Computed values

compound	space group	case	theory	remark	result	experiment
VSiC2	P3m1, No. 156	same cell size and shape as NbSiC2	r2SCAN	-	electronic density of states near the Fermi level (within about 0.2 eV) 0.296 states/eV per atom; average vF 1.822 10⁵ m/s; spin polarization P close to the Fermi level 99.91 %; highest spin magnetic moment among all atomic sites 0.903 Bohr magnetons	-
Mn2AlGa2	Cmmm, No. 65	-	PBEsol	doubtful: it includes the strain energy of another functional's geometry	enthalpy of formation -0.02 eV/atom	-
YSc2InN4	I-4m2, No. 119	under uniaxial strain of -3% in the [001] direction	PBE0	-	computed minimum direct band gap 2.462 eV	-
Ba3SrZr2Pb2O12	I4mm	-	r2SCAN	doubtful: it includes the strain energy of another functional's geometry	enthalpy of formation -2.74 eV/atom	-
Ga2NAs	R3m, No. 160	-	PBE	-	a-axis length 3.633 Å; lattice constant c 18.25 Å; mass per unit volume 5.454 g/cm3; mean nearest-neighbour (NN) spacing 2.116 Å; shortest center-to-vertex distance in the As coordination polyhedron 2.368 Å; longest As bond length in the first coordination shell 2.485 Å	-
RuCoSnAl	P4mm, No. 99	-	PBE	-	mass per unit volume 8.799 g/cm3; mean nearest-neighbour (NN) spacing 2.625 Å; a-axis length 3.100 Å; lattice constant c 6.004 Å; mean bond length between the Sn site and its 14 nearest neighbours 2.858 Å	-
CaGd2NdSi8	P-4m2, No. 115	-	PBE+U	-	a-axis length 4.259 Å; lattice constant c 13.43 Å	-
PdAg3Cu2Sn2	Pm	-	PET-MAD-S 1.6 (machine-learned potential)	-	enthalpy of formation -0.03 eV/atom	-
Hg2Zn2SeSTe2	P3m1, No. 156	under uniaxial strain of -1.5% in the [0001] direction	PBEsol	-	atomic volume 27.3 Å^3/atom	-
cubic tungstia	-	biaxial ε∥ = -0.8%, (110) plane	PBE+rVV10L	-	energy difference ΔE with respect to the unstrained lattice 2.698 meV atom⁻¹; ⟨σ∥⟩ (tension positive) -3.584 GPa	-
orthorhombic perovskite strontium zirconium trioxide	Pnma, No. 62	under uniaxial strain of -1% in the [010] direction	r2SCAN	-	energy difference ΔE with respect to the unstrained lattice 1.149 meV atom⁻¹; uniaxial stress (tension positive) -2.481 GPa	-
HgZn3S2Se2	P3m1, No. 156	-	PET-OMAD-S (machine-learned potential)	-	stiffness matrix element C44 22.83 GPa	-
CrNbCSi	R3m, No. 160	-	MACE-MPA-0 (machine-learned potential)	-	stiffness matrix element C44 80.40 GPa; νH 0.315; vL (polycrystal) 6.468 km/s; S-wave velocity of the polycrystalline material 3.362 km/s; elastic-constant Debye temperature TD 483.2 K	-
zinc-blende indium monophosphide	F-43m, No. 216	biaxial ε∥ = +2%, (001) plane	GW (G0W0@LDA)	-	computed minimum direct band gap 1.041 eV	unstrained InP (F-43m): band gap 1.34 eV (298 K)
MgIn2HfO6	P-3m1, No. 164	-	r2SCAN	without LO-TO splitting	highest Γ-point phonon frequency 687 cm⁻¹	-
Ti2CrN3	Immm, No. 71	-	PBE	-	magnetic moment 0.33 μB/atom	-